formula, space group, case, functional, remark, result
WC (tungsten carbide), "P-6m2, #187", "WC structure, strained along the (0001) normal, in-plane lattice vectors fixed", DFT (r2SCAN), -, E_strain at tensile strain ε = 1.2% 4.5 meV per atom; E_strain at tensile strain ε = 3% 27.5 meV per atom; E_strain at tensile strain ε = 6% 103.4 meV per atom; E_strain at tensile strain ε = 9% 218.8 meV per atom; E_strain at tensile strain ε = 12% 365.8 meV per atom
NaCl, Fm-3m, "in shear on (111) along [11-2], other stresses relaxed", DFT (r2SCAN), past the first instability in r2SCAN, energy increase ΔE relative to the unsheared crystal at 28% shear strain 96.4 meV per atom; energy increase ΔE relative to the unsheared crystal at 31.5% shear strain 118.3 meV per atom; energy increase ΔE relative to the unsheared crystal at 35% shear strain 141.0 meV per atom; energy increase ΔE relative to the unsheared crystal at 38.5% shear strain 164.8 meV per atom; energy increase ΔE relative to the unsheared crystal at 42% shear strain 188.9 meV per atom; energy increase ΔE relative to the unsheared crystal at 45.5% shear strain 212.9 meV per atom
ZnS (zinc sulfide), "P63mc, #186", "hexagonal wurtzite, shear plane (0001), shear direction [1-100], cell otherwise free to deform", DFT (r2SCAN), -, energy increase ΔE relative to the unsheared crystal at 21% shear strain 74.2 meV per atom; energy increase ΔE relative to the unsheared crystal at 24.5% shear strain 97.9 meV per atom; energy increase ΔE relative to the unsheared crystal at 28% shear strain 122.9 meV per atom; energy increase ΔE relative to the unsheared crystal at 30.2% shear strain 138.6 meV per atom; energy increase ΔE relative to the unsheared crystal at 31.5% shear strain 148.3 meV per atom; energy increase ΔE relative to the unsheared crystal at 33.2% shear strain 160.4 meV per atom
W, "Im-3m, #229", "ordered alloy with Zn substituting for 1 of 16 W atoms, W15Zn (Pm-3m), neutral cell, [100] uniaxial tension with lateral and shear stresses relaxed", DFT (r2SCAN), -, E_strain at tensile strain ε = 15% 255.3 meV per atom; E_strain at tensile strain ε = 16.2% 283.6 meV per atom; E_strain at tensile strain ε = 17.5% 311.0 meV per atom
Au, "Fm-3m, #225", "under uniaxial tension along [100], all other stress components relaxed", DFT (r2SCAN), past the first instability in r2SCAN, E_strain at tensile strain ε = 7.5% 12.1 meV per atom
TiSi2, Fddd, "C54 structure, axes b < a < c, in uniaxial strain normal to (010), lateral lattice held", DFT (r2SCAN), past the first instability in r2SCAN, E_strain at tensile strain ε = 18% 305.3 meV per atom; E_strain at tensile strain ε = 19.4% 340.9 meV per atom; E_strain at tensile strain ε = 21% 382.8 meV per atom; E_strain at tensile strain ε = 24% 458.8 meV per atom
ZrB2 (zirconium boride), "P6/mmm, #191", "AlB2 structure, under uniaxial tensile stress along [2-1-10]", DFT (r2SCAN), -, E_strain at tensile strain ε = 1% 1.7 meV per atom; E_strain at tensile strain ε = 2.5% 10.3 meV per atom; E_strain at tensile strain ε = 5% 39.1 meV per atom; E_strain at tensile strain ε = 7.5% 83.6 meV per atom; E_strain at tensile strain ε = 10% 140.9 meV per atom
GaN, F-43m, "in shear on (111) along [11-2], other stresses relaxed", DFT (r2SCAN), -, energy increase ΔE relative to the unsheared crystal at 1.4% shear strain 0.6 meV per atom; energy increase ΔE relative to the unsheared crystal at 3.5% shear strain 3.5 meV per atom; energy increase ΔE relative to the unsheared crystal at 7% shear strain 13.2 meV per atom; energy increase ΔE relative to the unsheared crystal at 10.5% shear strain 28.2 meV per atom; energy increase ΔE relative to the unsheared crystal at 14% shear strain 47.8 meV per atom; energy increase ΔE relative to the unsheared crystal at 17.5% shear strain 71.4 meV per atom
TiO2 (titanium oxide), "P42/mnm, #136", "rutile-type structure, uniaxial tension along [001], other stresses relaxed", DFT (r2SCAN), past the first instability in r2SCAN, E_strain at tensile strain ε = 1% 1.3 meV per atom; E_strain at tensile strain ε = 2.5% 7.7 meV per atom; E_strain at tensile strain ε = 5% 29.0 meV per atom; E_strain at tensile strain ε = 7.5% 61.2 meV per atom; E_strain at tensile strain ε = 10% 102.1 meV per atom; E_strain at tensile strain ε = 12.5% 150.3 meV per atom
SnS2, P-3m1, "1T polytype, in tension along [2-1-10], other stresses relaxed", r2SCAN+rVV10, past the first instability in r2SCAN+rVV10, E_strain at tensile strain ε = 17.5% 162.3 meV per atom; E_strain at tensile strain ε = 20% 198.2 meV per atom; E_strain at tensile strain ε = 22.5% 235.0 meV per atom; E_strain at tensile strain ε = 25% 272.2 meV per atom; E_strain at tensile strain ε = 27.5% 309.4 meV per atom; E_strain at tensile strain ε = 30% 346.2 meV per atom
RuSi (ruthenium silicide), "Pm-3m, #221", "under uniaxial strain perpendicular to (111), in-plane lattice parameters fixed", DFT (r2SCAN), past the first instability in r2SCAN, E_strain at tensile strain ε = 63% 1450.0 meV per atom; E_strain at tensile strain ε = 66% 1527.7 meV per atom; E_strain at tensile strain ε = 69% 1605.1 meV per atom; E_strain at tensile strain ε = 72% 1682.3 meV per atom
TiN (titanium nitride), "Fm-3m, #225", "under uniaxial strain perpendicular to (111), in-plane lattice parameters fixed", DFT (r2SCAN), past the first instability in r2SCAN, E_strain at tensile strain ε = 12% 198.9 meV per atom
KTaO3 (potassium tantalum oxide), "Pm-3m, #221", "cubic perovskite phase, loaded in tension along [100] under uniaxial-stress conditions", DFT (r2SCAN), past the first instability in r2SCAN, E_strain at tensile strain ε = 1% 1.7 meV per atom; E_strain at tensile strain ε = 2.5% 10.0 meV per atom; E_strain at tensile strain ε = 5% 36.6 meV per atom; E_strain at tensile strain ε = 7.5% 75.7 meV per atom; E_strain at tensile strain ε = 10% 123.9 meV per atom; E_strain at tensile strain ε = 12.5% 178.7 meV per atom
TaN (tantalum nitride), "P-6m2, #187", "WC prototype, fully relaxed shear in the (11-20)[0001] slip system", DFT (r2SCAN), -, energy increase ΔE relative to the unsheared crystal at 1.4% shear strain 1.7 meV per atom; energy increase ΔE relative to the unsheared crystal at 3.5% shear strain 10.3 meV per atom; energy increase ΔE relative to the unsheared crystal at 7% shear strain 40.5 meV per atom; energy increase ΔE relative to the unsheared crystal at 10.5% shear strain 88.7 meV per atom; energy increase ΔE relative to the unsheared crystal at 14% shear strain 152.4 meV per atom
CuI (copper iodide), "F-43m, #216", "under uniaxial tension along [110], all other stress components relaxed", DFT (r2SCAN), -, E_strain at tensile strain ε = 15% 64.9 meV per atom
CoAl, Pm-3m, "in shear on (112) along [-1-11], other stresses relaxed", DFT (r2SCAN), -, energy increase ΔE relative to the unsheared crystal at 1.4% shear strain 0.8 meV per atom; energy increase ΔE relative to the unsheared crystal at 3.5% shear strain 4.9 meV per atom; energy increase ΔE relative to the unsheared crystal at 7% shear strain 18.1 meV per atom; energy increase ΔE relative to the unsheared crystal at 10.5% shear strain 37.8 meV per atom; energy increase ΔE relative to the unsheared crystal at 14% shear strain 62.6 meV per atom; energy increase ΔE relative to the unsheared crystal at 17.5% shear strain 91.2 meV per atom